We ran r2SCAN+rVV10 on a C atom (bonded to 3 H and C; one of 3 alike) of intact adsorbed tBuNH2 on Al2O3 (amorphous, 7.2 surface OH per nm²) (coverage 0.90 per nm²) (remark: one small patch, and a learned potential made the glass; the surface is metastable, as it has a lower form) and found that its d(C–H) is 1.09 Å, its bond length d(C-C) is 1.52 Å and its height relative to the topmost heavy atom of the surface before adsorption is 0.8 Å.